First-principles data

Cs2RuF2IBr3 (space group Fmm2)
functional: optB88-vdW
remark: doubtful: it includes the strain energy of another functional's geometry
mixing energy relative to Cs2RuF2Br4 and Cs2RuF2I4 in the I4/mmm structure: 4.132 meV atom⁻¹